Fe2Si3Ge5As3P5 (space group P1, No. 1) by DFT-PBEsol → conduction-band effective mass 0.33 m_e
Ca6Zn5Ga (space group Cmmm), (010) surface, 22.9 Å film by HISS → work function 3.09 eV